AuCu4 in Immm, #71 was studied in HSE06, where its calculated band gap E_g equals 0.00 eV.
Within r2SCAN, the (100) surface of ZrRhPdAl in I-4m2 (8.3 Å film) is found to have a density of electronic states g(E) within roughly 0.2 eV on either side of the Fermi level of 0.588 states/eV per atom.
ordered HgSe0.5S0.5 in Cm, #8 was studied in MACE-MPA-0 (machine-learned potential), where its bulk modulus equals 43 GPa.
The (001) surface of Nb2WMo8 in C2/m (6.8 Å film) was studied in rev-vdW-DF2, where its WF equals 3.44 eV.
Within r2SCAN, a (10-10) slab of Ag5Al in P-62m, #189 (film 8.6 angstroms in thickness) is found to have an avg. NN distance r_NN of 2.756 Å, a film thickness t from the outermost nuclear positions of 7.101 Å and a minimum distance between any two atoms of 2.694 Å.
Within PBEsol, AsBr2SbSr4 in I-4m2, #119 is found to have a conduction-band effective mass of 0.36 m₀.
Tin substituting for indium in ordered In0.4Al0.6Sb in Cm, #8 (1-in-6 replacement) was studied in HSE06, where its calculated widest band gap in the vicinity of the Fermi level equals 0.840 eV and its calculated E_gap (HOMO-LUMO) equals 0.000 eV.
Bismuth substituting for sulfur in KLiS in P6_3/mmc, #194 (1-in-8 replacement) was studied in r2SCAN, where its ΔE_sub equals 3.94 eV.
Al2Au3Ca2Ga2In in I2_12_12_1, #24 was studied in r2SCAN, where its mean Al–neighbor distance (4 nearest neighbors) equals 2.607 Å.
Within r2SCAN+rVV10+SOC, a (110) slab of C2Hf4N3Zr in C2/m, #12 (film 9.1 angstroms in thickness) (remark: doubtful: it includes the strain energy of another functional's geometry) is found to have a surface energy of 3.58 J/m².
Co5Pt2Rh in I4/mmm, #139 was studied in PBEsol, where its density of electronic states g(E) within roughly 0.4 eV on either side of the Fermi level equals 1.254 states/eV per atom, its electron spin polarization in an energy window around E_F equals -41.02 % and its largest local spin magnetic moment μ_spin equals 1.871 μB.
A neutral C interstitial in NbMo8 in I4/mmm (27-atom cell) was studied in PBEsol, where its density of electronic states g(E) within roughly 0.4 eV on either side of the Fermi level equals 0.647 states/eV per atom.